{"formula": "glassy InGaZnO4", "case": "O atom (bonded to 1 In and 2 Ga; to 2 In and 2 Ga without the defect; 1.95 Å from the defect) at an O vacancy (charge +2; the missing O was bonded to 1 In, 1 Ga and 1 Zn; nearest metals In at 2.1 Å, Ga at 2.3 Å, Zn at 2.4 Å, In at 3.0 Å and In at 3.4 Å)", "xc": "HSE06 on r²SCAN geometries", "remark": "such values missed their lab check; a learned potential made the glass", "electric quadrupole coupling constant C_Q of the O-17 nucleus [MHz]": 5.32}